hydrogen-terminated Si(110) surface, reaction H* + H* → H2(g) (recombinative desorption) at two top atoms that face each other across a trough (Si-H and Si-H), 1.25 nm² simulation cell / r²SCAN+rVV10 / d(H–H) at the TS (bond formed) 0.77 Å / TS bond length of the shorter of the two Si–H bonds that are cleaved 2.50 Å / TS bond length of the longer of the two Si–H bonds that are cleaved 2.50 Å / lower bound on the imaginary mode frequency at the first-order saddle point 264 cm-1
otherwise clean germanium (001)-(2×1) surface, reaction SnH2* → Sn* + H2(g) (elimination from an adsorbed fragment; the group's H leaves with one of its own H atoms) bridging neighbouring atoms of two dimers in one row (Ge and Ge), 2.56 nm² simulation cell / r²SCAN+rVV10 (remark: the surface rearranged as it relaxed) / d(H–H) at the TS (bond formed) 1.12 Å / TS bond length of the shorter of the two Sn–H bonds that are cleaved 1.90 Å / TS bond length of the longer of the two Sn–H bonds that are cleaved 2.04 Å / lower bound on the imaginary mode frequency at the first-order saddle point 1113 cm-1
H-covered, 2×2-reconstructed InP(001) surface, reaction SiH4(g) + H* → SiH3* + H2(g) (exchange with a surface group; the molecule's H atom bonds to the surface group's H atom, and the rest of the molecule stays on the surface) at a surface P atom, one H per dimer, 1.39 nm² cell / r²SCAN+rVV10 / d(H–H) at the TS (bond formed) 1.16 Å / d(Si–H) at the TS (bond cleaved) 1.67 Å / d(P–H) at the TS (bond cleaved) 1.59 Å / lower bound on the imaginary mode frequency at the first-order saddle point 799 cm-1
otherwise H-covered 4H-SiC(0001) with bilayer steps, reaction SiH3* + H* → SiH2* + H2(g) (elimination from an adsorbed fragment; the group's H leaves with the other site's H) at an atom of a step's edge and a top atom bonded to it (C-SiH3 and Si-H), 2.62 nm² cell / r²SCAN+rVV10 / d(H–H) at the TS (bond formed) 0.91 Å / TS bond length of the shorter of the two Si–H bonds that are cleaved 1.83 Å / TS bond length of the longer of the two Si–H bonds that are cleaved 2.27 Å / lower bound on the imaginary mode frequency at the first-order saddle point 998 cm-1
otherwise clean GaAs(110) surface, reaction H* + H* → H2(g) (recombinative desorption) at two bonded surface atoms (Ga-H and P-H), 1.35 nm² simulation cell / r²SCAN+rVV10 / d(H–H) at the TS (bond formed) 1.14 Å / d(Ga–H) at the TS (bond cleaved) 1.68 Å / d(P–H) at the TS (bond cleaved) 1.72 Å / lower bound on the imaginary mode frequency at the first-order saddle point 1145 cm-1